- Cu1 In1 Pt2 in I4/mmm: PBEsol DOS within ~0.2 eV of E_F 0.281 states/eV per atom, average band velocity magnitude at E_F 9.510 10⁵ m/s, Hill shear modulus 62.47 GPa, E_Hill 169.6 GPa, c11 254.4 GPa, c12 167.4 GPa